Compound & Space group & Functional & Result \\
\hline
La₂MnPt₃Sb₄ & P4̄m2, tetragonal & r2SCAN meta-GGA & La 5d PDOS per atom integrated over occupied states 2.1; lanthanum 5d band centre (filled states only, Fermi level at zero) -2.88 eV; La 4f PDOS per atom integrated over occupied states 0.2; lanthanum 4f band centre (filled states only, Fermi level at zero) -1.83 eV; Mn 3d PDOS per atom integrated over occupied states 5.6; manganese 3d band centre (filled states only, Fermi level at zero) -3.36 eV \\
Cr₃InS₅ & C2/m, monoclinic & r2SCAN meta-GGA & In 5s PDOS per atom integrated over occupied states 1.8; In 5s-band center vs. VBM (occupied states) -3.11 eV; In 5p PDOS per atom integrated over occupied states 1.0; Cr 3d PDOS per atom integrated over occupied states 4.7; Cr 3d-band center vs. VBM (occupied states) -2.39 eV; S 3p PDOS per atom integrated over occupied states 4.7 \\